Bi2TeS2 [R3m], start: r²SCAN by G0W0@r2SCAN → least direct gap by G0W0 from r2SCAN 1.17 eV, excess of the least direct gap over the band gap by G0W0 from r2SCAN 0.00 eV
half-Heusler TiPtSn, start: r²SCAN by G0W0@r2SCAN → least direct gap by G0W0 from r2SCAN 1.73 eV, excess of the least direct gap over the band gap by G0W0 from r2SCAN 0.73 eV